Calculated properties

formula  space group  system  method  electron affinity χ [eV]
CuMg2GaS4  I-42m  (110)-oriented surface, CuGaS2-terminated, with Mg2S2 beneath, from the bulk band edges  r2SCAN meta-GGA  3.81